First-principles data

crystal, space group, theory, volume [Å^3/atom]
CuInSn₂SiN₄, P2₁/c, r2SCAN+rVV10, 15
Lu₂NiO₅, Pbam, r2SCAN+U, 12